[PBE] rhombohedral Bi1 Fe2 O6 Ti1 (R3, rhombohedral): magnetic moment per atom = 0.01 μ_B/atom
[r²SCAN] cubic trimanganese silicide (Fm-3m, cubic): magnetic moment per atom = 0.75 μ_B/atom
[r²SCAN] hexagonal F9 Mn1 Rb1 Zn3 (P-6c2, hexagonal): magnetic moment per atom = 0.36 μ_B/atom
[WC] tetragonal barium iron tantalate (P4/mmm, tetragonal) (remark: not the ground state): magnetic moment per atom = 0.43 μ_B/atom